Calculated properties

Calculations on Rh(100) on a monoclinic HfO2(10-1) substrate with r²SCAN+rVV10 with HSE06 band edges (remark: this method failed a lab check: a barrier's change between two metals on one substrate) yield an n-type barrier height of 2.56 eV and a p-type barrier height of 3.10 eV. Calculations on a RuAl(100)/MgO(100) junction with r²SCAN+rVV10 (remark: this method failed a lab check: work of separation) yield a work of interfacial separation of 2.45 J/m2. Calculations on F-43m AlAs(110) on Pbca PdSe2(001) with r²SCAN+rVV10 with HSE06 band edges yield a valence-band edge of the film above that of the substrate of -0.345 eV and a conduction-band edge of the film above that of the substrate of 0.965 eV. Calculations on R-3m RbErO2(0001) on P-3m1 CaMg2N2(0001) with r²SCAN+rVV10 with HSE06 band edges (remark: 4f levels left out) yield a valence-band edge of the film above that of the substrate of 0.905 eV and a conduction-band edge of the film above that of the substrate of 2.69 eV.